First-principles data

| Compound | Case | Method | Remark | ⟨d⟩ of the stretching bonds [angstrom] |
|---|---|---|---|---|
| InGaZnO4 (amorphous, surface OH: 6.9 nm⁻²) | band of the Ga-O stretch of OH bonded to Ga and In (2 modes per cell) at the reacting site after the step O-GaMe2* + H2O → O-GaMe(OH)* + CH4 (earlier: GaMe3 binds at O-H and loses Me as CH4), lateral cell size 1.2 nm² | DFT (PBEsol) | one small patch, and a learned potential made the glass; the product may have lower forms | 1.903 |
| α-cristobalite SiO2(101) with 2.4 OSiMe3 and 2.4 OH per nm² | band of the Hf-Cl stretch of Cl bonded to Hf (2 modes per cell) at the reacting site after the step O-H* + HfCl4 → O-HfCl3* + HCl, 1.6 nm² cell | rev-vdW-DF2 | one of several forms of this termination; the product may have lower forms | 2.328 |